Computed values

[r²SCAN] monoclinic HfO2 (P21/c, monoclinic), Br dopant on an O site, charge -1, on the O site with 3 Hf at 2.04 to 2.14 Å, atom: Hf with 6 O at 2.12 to 2.32 Å and 1 Br at 2.49 Å, 2.5 Å from the defect: QTAIM atomic charge of Hf in the ground state = 2.15 e, change in Hf Bader charge relative to the perfect crystal = -0.50 e